DFT results

Ta4NbGe3 in I4/mcm, No. 140 | DFT (r2SCAN) | net magnetic moment: 0.0 μB per atom
MgInF5 in C2/c | DFT (r2SCAN) | formation energy: -3.2 eV per atom
Mg2V4O9 in C2/c, No. 15 | DFT (r2SCAN) | net magnetic moment: 0.4 μB per atom
GdHCl2 in P63/mmc, No. 194, (0001)-oriented surface | r2SCAN+rVV10 | surface energy: 0.1 J/m²
Sn3GeO8 in Immm, Mn on Ge's site | r2SCAN, against HSE06's band edges | defect's acceptor level, above the valence-band top: 2.83 eV | defect's deepest level, from the nearer band edge: 0.04 eV
NaNi4As3 in P4/mmm, No. 123, (102)-oriented surface, spin polarization neglected | DFT (r2SCAN) | surface energy: 0.5 J/m²
In3PS3 in Pmn21, No. 31 | r2SCAN+rVV10 | density: 4.27 g/cm³ | energy above competing phases: 59 meV/atom | cohesive energy: 3.55 eV/atom [measured: In3PS3 (cubic): density 4.99 g/cm³]
CrBe8Sn4Si3P16 in I-4, No. 82 | DFT (r2SCAN) (remark: the magnetic order is undecided) | largest atomic moment: 2.15 μB | magnetisation: 0.04 T
BaAg2Sn2 in I4/mmm, No. 139, (102)-oriented surface | DFT (r2SCAN) | surface energy: 0.7 J/m²
Cu2InBS4 in I-42m, No. 121, (102)-oriented surface | DFT (r2SCAN) | surface energy: 0.4 J/m²
ordered Ga0.25Al0.75P in P-43m, No. 215, Ni_Ga | the study of a defect (r2SCAN, against HSE06's band edges) | defect's formation energy in mid-gap, under the growth that favours it: 1.86 eV
Pd13B2 in P-1, No. 2, C_i | DFT (r2SCAN) | change of the cell's net moment with one C atom added: 0.00 μB
1T-HfSe2 in P-3m1, no spin | r2SCAN+rVV10 | density: 7.38 g/cm³ | cohesive energy: 5.58 eV/atom [measured: HfSe2 (P-3m1): density 7.46 g/cm³]
Rb2ZnTe2 in Ibam | hybrid DFT (HSE06) | calculated band gap: 2.9 eV
Sr2AuN in Cmcm, No. 63 | DFT (r2SCAN) | formation energy: -0.7 eV per atom
Sc5S2 in C2/c, No. 15, (11-1)-oriented surface | r2SCAN+rVV10 | surface energy: 1.3 J/m²
Nb5Mo5Si6 in Cm, No. 8, (001)-oriented surface | DFT (r2SCAN) | surface energy: 2.5 J/m²
ErYAl in Pnma, No. 62 | DFT (r2SCAN) | mean energy of a set of vacancies: 1.54 eV
NiSi2P3 in Imm2, No. 44, (100)-oriented surface, spin polarization neglected | DFT (r2SCAN) | surface energy: 1.0 J/m²
Fe2WO6 in P42/mnm, (211) surface | r2SCAN+U+rVV10 | surface energy: 1.2 J/m²
CdCl2-type nickel dichloride | hybrid DFT (HSE06) | calculated least direct gap: 4.35 eV [measured: band gap 4.7 eV]
Sr3Mg2In9 in Immm, No. 71, (100)-oriented surface | DFT (r2SCAN) | surface energy: 0.7 J/m²
K2ZnTiO4 in Pca21 | DFT (r2SCAN) | net magnetic moment: 0.0 μB per atom
Mn2NbS6 in P-31m, No. 162 | r2SCAN+rVV10 (remark: the magnetic order is undecided) | net magnetic moment: 0.0 μB per atom
Ca3Ga2Sn3O12 in I41/acd, No. 142 | DFT (r2SCAN) | shear modulus: 64 GPa | Young's modulus: 165 GPa
K2CeO3 in C2/m, No. 12 | DFT (r2SCAN) | shear modulus: 33 GPa | Young's modulus: 84 GPa
Ni7Zn in Fm-3m | DFT (r2SCAN) | density: 9.20 g/cm³ | energy above competing phases: 12 meV/atom | cohesive energy: 4.31 eV/atom | states at Fermi level: 0.97 per eV per atom
In3AsTe3 in Cm, No. 8, carriers: both | hybrid DFT (HSE06) | least vertical distance from the electrons' band to the next, near its edge, in HSE06, up to 5 eV: 0.92 eV | hole mass in HSE06, in the lightest direction: 0.16 mₑ | hole mass in HSE06, in the heaviest direction: 3.00 mₑ | assured density-of-states mass of the holes in HSE06: 0.48 mₑ | complexity factor of the holes in HSE06: 1.5 | assured complexity factor of the holes in HSE06: 1.5
HgIn4Te3 in P2/c, No. 13 | r2SCAN+rVV10 | elongation of the equilibrium shape: 1.07 | flatness of the equilibrium shape: 1.05 | share of the equilibrium shape on its main form of face: 43 % | mean surface energy of the equilibrium shape: 0.38 J/m² | formation energy of a 5 nm particle: -0.200 eV per atom | sphericity of the equilibrium shape: 0.89
AgCuCdSiSe4 in I-4, No. 82 | HSE06 with spin-orbit coupling | excess of the least direct gap over the band gap by HSE06 with spin-orbit coupling: 0.00 eV | narrowing of HSE06's band gap by spin-orbit coupling: 0.08 eV
Zn2SnS4 in I-42m, No. 121 | DFT (r2SCAN) | bulk modulus: 42 GPa
MnFe2Co3 in P4/mmm, No. 123 | DFT (r2SCAN) | elongation of the equilibrium shape: 1 | flatness of the equilibrium shape: 1.1 | mean surface energy of the equilibrium shape: 2.71 J/m² | formation energy of a 5 nm particle: 0.017 eV per atom | sphericity of the equilibrium shape: 0.96